First-principles data

crystal, space group, functional, remark, energy of mixing from RbO and LiO in the Immm structure [meV/atom]
orthorhombic Rb5LiO6, No. 44, DFT (PBEsol), doubtful: the cell and its end members may not have kept one structure, 26.70
RbLi5O6, Imm2, MACE-MPA-0 (machine-learned potential), doubtful: the cell and its end members may not have kept one structure, 84.02